Computed values

r2SCAN+rVV10 predicts that orthorhombic TaCuK2Se4 (Fddd) has a formation energy of -1.09 eV atom⁻¹.
r2SCAN predicts that rhombohedral Sn2CuAs2 (R-3m) has a formation energy of 0.07 eV atom⁻¹.
r2SCAN+U+rVV10 predicts that trigonal MoV2I6 (P-31m) has a calculated energy gap of 2.11 eV.
PBE predicts that tetragonal Be4NaAs3 (P4/mmm) has a mean atomic volume of 16.5 A^3/atom.
PBE gives TiNb2Ga (P42/mmc) a K0 of 149 GPa.
r2SCAN gives orthorhombic Si2BON3 (Pmn21) a ρ of 2.38 g/cm^3, an energy above the convex hull of competing phases of 79 meV/atom and a cohesive energy of the solid of 6.30 eV atom⁻¹.
a learned potential, which relaxed it where DFT didn't gives triclinic Fe2Mn2Ba3O8 (P1) a MLIP-optimized volume of 17.18 A^3/atom, an E_form (relaxed and evaluated with an ML potential) of -2.287 eV atom⁻¹ and a MLIP E_hull (MLIP-relaxed structure) of 74 meV/atom.
HSE06 gives tetragonal YTlTe2 (I4/mcm) a calculated energy gap of 1.72 eV.
G0W0@r2SCAN (with r2SCAN's spin-orbit coupling added) gives trigonal BiPbTlF6 (P-3) a minimum vertical band gap from one-shot GW with spin-orbit coupling of 5.38 eV and a calculated minimum direct gap minus fundamental gap from G0W0 with spin-orbit coupling of 0.00 eV.
PBEsol+DMFT at 600 K with a fixed double counting, paramagnetic gives hexagonal GaMn6YGe5 (P-6m2) (double counting: fixed, kelvin: 600) a DMFT bandgap Eg in the PM phase of 0.0 eV, a max. long-lived local moment mz (DMFT, PM phase) of 2.3 μ_B and a largest equal-time local moment ⟨m_z²⟩^(1/2) from dynamical mean-field theory (DMFT) of 2.88 μ_B.
r2SCAN+D4 predicts that triclinic As8S9Cl2 (P1) has a mean atomic volume of 27.5 A^3/atom.
r2SCAN+U gives orthorhombic FeCoCl4 (Imma) a mean atomic volume of 22.0 A^3/atom.
r2SCAN+U predicts that Rb2CaCrF6 (I41md) has a mean atomic volume of 16.4 A^3/atom.
r2SCAN gives orthorhombic Cu2TlIBr2 (Cmcm) a magnetic moment of 0.00 μ_B/atom.
r2SCAN gives hexagonal Be5Ni2 (P6/mmm) a ρ of 4.58 g/cm^3, an energy above the convex hull of competing phases of 130 meV/atom, a cohesive energy of the solid of 4.24 eV atom⁻¹ and an electronic density of states at the Fermi level N(EF) of 0.43 per eV per atom.
r2SCAN predicts that tetragonal IrRhMnGe (P4/nmm) has a formation energy of -0.46 eV atom⁻¹.